Relaxed structures from a DFT study of Hf(MeCp)2Me(OMe) adsorbed on amorphous HfO2 with 6.7 OH per nm²

They can include metastable forms and reference structures, such as a clean host or a free molecule. Learned potentials proposed many of the starting structures, and made any amorphous part.

A slab (C14H48Hf57O127), relaxed in r2SCAN+rVV10 with the first 98 atoms held:
246
Lattice="15.2472 0 0 -0.319 15.6743 0 0 0 37" pbc="T T F"
H 7.604 2.005 5
H -0.179 9.842 5
O 8.225 2.324 5.655
O 0.442 10.161 5.655
H 1.45 0.731 6.021
H 4.524 0.803 6.006
H 8.914 8.568 6.021
H 11.988 8.641 6.006
O 8.821 7.727 6.479
O 1.038 15.564 6.479
O 3.826 1.022 6.627
O 11.291 8.86 6.627
H 10.919 1.131 6.691
H 3.136 8.968 6.691
O 7.547 5.319 6.869
O -0.236 13.156 6.869
O 5.129 7.232 7.066
O 12.593 15.069 7.066
Hf 7.816 3.453 7.209
H 10.625 4.383 7.22
Hf 0.033 11.29 7.209
H 2.842 12.22 7.22
O 5.897 3.012 7.3
O 10.089 3.586 7.311
O 13.361 10.85 7.3
O 2.306 11.423 7.311
O 10.721 0.922 7.61
Hf 7.031 7.106 7.559
O 2.938 8.759 7.61
Hf 14.495 14.944 7.559
O 2.511 3.734 7.75
O 9.975 11.571 7.75
O 11.856 6.194 7.916
Hf 10.344 7.409 7.914
O 4.073 14.031 7.916
Hf 2.561 15.247 7.914
Hf 4.123 2.649 7.981
H 1.353 7.215 7.958
Hf 11.587 10.486 7.981
H 8.817 15.052 7.958
O 14.827 1.235 8.287
O 7.044 9.072 8.287
O 0.89 6.638 8.578
O 8.354 14.475 8.578
O 14.596 4.25 8.751
Hf 4.214 7.455 8.782
O 6.813 12.088 8.751
Hf 11.678 15.292 8.782
O 8.764 6.704 8.932
O 0.981 14.541 8.932
Hf 10.463 2.474 9.042
Hf 2.68 10.312 9.042
O 3.262 1.059 9.13
O 8.433 2.797 9.117
Hf 1.417 4.688 9.109
O 10.726 8.896 9.13
O 0.65 10.634 9.117
Hf 8.881 12.526 9.109
Hf 13.088 5.505 9.356
O 3.423 5.713 9.389
O 6.07 6.754 9.431
Hf 5.305 13.342 9.356
O 10.887 13.55 9.389
O 13.534 14.591 9.431
O 11.571 4.074 9.567
O 3.788 11.911 9.567
O 12.37 1.489 9.836
Hf 14.381 2.308 9.78
O 4.587 9.326 9.836
Hf 6.598 10.145 9.78
O 4.514 3.097 9.872
O 11.978 10.934 9.872
O 10.217 0.44 9.973
O 13.995 7.212 9.951
O 2.434 8.277 9.973
O 6.212 15.049 9.951
O 1.076 2.909 10.215
O 8.54 10.746 10.215
O 6.831 4.718 10.661
Hf 7.788 6.702 10.7
Hf 0.68 7.495 10.69
O 14.295 12.555 10.661
Hf 0.005 14.54 10.7
Hf 8.144 15.332 10.69
Hf 4.758 4.939 10.828
Hf 12.222 12.776 10.828
Hf 2.804 2.056 10.92
Hf 10.268 9.893 10.92
O 0.854 5.526 10.956
O 8.318 13.363 10.956
O 11.955 6.266 11.061
O 4.172 14.104 11.061
O 10.081 2.694 11.168
Hf 8.046 3.218 11.179
O 13.575 4.257 11.203
O 2.298 10.531 11.168
Hf 0.263 11.055 11.179
O 5.792 12.095 11.203
O 14.617 0.876 11.255
O 9.194 8.192 11.339
O 6.809 8.739 11.269
O 14.737 9.186 11.327
O 1.768 0.339 11.353
O 7.296 1.351 11.351
O 3.043 4.087 11.594
Hf 11.309 4.39 11.635
O 9.188 5.203 11.55
O 10.513 11.919 11.6
Hf 3.539 12.221 11.631
O 1.405 13.029 11.555
Hf 11.385 0.892 11.743
O 4.581 6.872 11.808
Hf 13.141 7.807 11.766
Hf 3.573 8.722 11.756
O 12.066 14.701 11.792
Hf 5.334 15.595 11.825
O 4.304 1.362 12.149
O 11.669 9.073 12.158
O 9.662 0.073 12.476
O 12.139 2.625 12.501
O 1.832 7.91 12.469
O 4.364 10.45 12.485
Hf 14.954 4.73 12.604
O 14.536 6.725 12.605
Hf 7.192 12.586 12.593
O 6.848 14.599 12.603
O 7.333 6.674 12.729
O 14.822 14.496 12.732
O 5.153 4.563 12.916
O 12.621 12.399 12.92
Hf 0.584 0.925 12.991
Hf 8.024 8.785 12.991
O 2.198 2.263 13.221
O 7.887 3.589 13.249
O 9.646 10.12 13.236
O 0.1 11.398 13.243
O 14.943 2.763 13.251
O 7.144 10.626 13.289
O 10.692 4.811 13.522
O 2.888 12.55 13.528
Hf 3.099 4.193 13.577
Hf 10.549 12.05 13.587
Hf 12.951 14.518 13.749
O 11.845 0.537 13.835
O 1.402 5.259 13.807
Hf 8.743 5.53 13.752
Hf 5.469 6.706 13.762
O 8.864 13.115 13.826
Hf 0.956 13.322 13.753
O 4.394 14.897 13.788
H 15.002 7.177 13.902
O 3.99 8.389 13.872
H 7.257 15.024 13.947
O 13.394 9.219 13.996
O 5.625 12.39 14.03
Hf 3.694 1.012 14.111
O 6.004 1.401 14.122
O 13.419 4.491 14.096
O 9.428 7.595 14.068
O 1.655 15.438 14.1
Hf 13.148 2.317 14.153
Hf 11.128 8.86 14.161
Hf 5.336 10.195 14.152
O 12.219 7.08 14.306
O 14.27 0.575 14.407
Hf 6.196 3.457 14.366
Hf 2.202 7.252 14.397
O 6.441 8.445 14.39
Hf 13.651 11.244 14.373
Hf 9.7 15.139 14.381
O 3.751 5.913 14.628
O 11.221 13.779 14.63
O 4.118 2.99 14.82
O 0.124 7.415 14.827
O 11.576 10.862 14.828
O 6.809 5.395 14.861
O 14.295 13.196 14.861
Hf 4.116 13.292 14.948
O 7.641 15.28 14.867
Hf 11.874 5.261 15.091
O 11.956 3.097 15.687
O 9.767 5.323 15.703
O 4.296 11.116 15.719
O 2.052 13.208 15.684
Hf 13.717 8.127 15.788
Hf 6.425 0.464 15.895
H 11.229 2.493 15.942
O 10.176 0.702 15.959
H 0.252 2.08 15.951
H 1.098 4.634 16.029
O 4.294 0.489 16.113
O 2.314 8.173 16.148
O 14.179 10.257 16.133
H 3.571 10.633 16.138
O 6.731 2.586 16.208
O 11.665 8.677 16.245
H 9.384 5.791 16.45
H 6.317 13.51 16.401
H 1.693 13.749 16.392
O 5.544 14.086 16.38
H 9.435 0.764 16.582
O 13.038 6.191 16.599
C 0.053 2.797 16.738
H 1.531 8.266 16.709
H 11.597 9.546 16.659
H 3.721 0.839 16.843
C 0.551 4.122 16.806
H 0.844 15.572 16.857
H 7.164 2.879 17.013
H 14.609 10.418 16.977
H 4.527 3.27 17.119
H 13.657 5.682 17.139
H 3.15 5.549 17.338
H 14.017 0.49 17.477
O 14.764 8.227 17.528
O 7.565 0.585 17.556
C 1.662 0.019 17.828
O 2.416 1.213 17.862
C 14.55 2.523 17.904
H 12.684 1.51 18.001
C 4.122 3.67 18.037
C 0.099 4.68 18.03
H 2.019 14.845 18.003
C 3.366 4.861 18.143
H 7.367 15.489 18.117
C 13.744 1.294 18.162
H 14.622 7.595 18.233
H 0.346 5.668 18.391
Hf 1.801 2.974 18.594
H 0.583 15.667 18.614
C 14.599 3.689 18.712
H 4.768 1.028 18.949
H 13.851 0.934 19.187
C 4.212 3.072 19.321
C 2.965 4.997 19.492
C 4.952 1.824 19.673
H 6.031 2.001 19.687
H 14.132 3.796 19.68
H 2.377 5.804 19.903
C 3.485 3.896 20.214
H 0.3 1.452 20.466
C 1.156 2.126 20.574
H 4.657 1.459 20.657
H 1.978 1.546 21.006
H 0.872 2.876 21.319
H 3.353 3.709 21.268
